Computed values

Task: estimate the DFT (PBEsol) result for tetragonal Ba$_{4}$Ge$_{3}$O$_{10}$ [I4/mmm, No. 139] (+1.5% [110] uniaxial strain).
Answer: energy difference ΔE with respect to the unstrained lattice 2.193 meV atom⁻¹ and axial stress under uniaxial loading (tensile positive) 3.553 GPa

Task: estimate the PBEsol+SOC result for tetragonal ordered BaS$_{0.5}$Te$_{0.5}$ [P4/mmm, No. 123].
Answer: theoretical minimum direct energy gap 1.432 eV

Q: What does DFT (PBEsol) give for tetragonal HgLi$_{2}$Br$_{4}$ [I-42m, No. 121] (external pressure of 0.5 GPa)?
A: The average volume per atom is 27.3 Å3/atom.

Task: estimate the HSE06+D3(BJ) result for vulcanite copper monotelluride (+3% isotropic strain within the (001) plane) (remark: doubtful).
Answer: energy difference ΔE with respect to the unstrained lattice 12.93 meV atom⁻¹